Simulation summary

Holes in huntite-type YGa3(BO3)4 [R32] was studied in HSE06+SOC, where its S (600 K, doping 1e+18 cm⁻³) equals 788 μV K⁻¹, its S (600 K, doping 1e+19 cm⁻³) equals 589 μV K⁻¹, its S (600 K, doping 1e+20 cm⁻³) equals 390 μV K⁻¹ and its S (600 K, doping 1e+21 cm⁻³) equals 187 μV K⁻¹.

Within r2SCAN, monoclinic MgBe2S3 [Cc] is found to have an elastic modulus c11 of 150 GPa, an elastic modulus c12 of 57.9 GPa, an elastic modulus c13 of 40.0 GPa, an elastic modulus c22 of 152 GPa, an elastic modulus c23 of 46.5 GPa and an elastic modulus c33 of 147 GPa.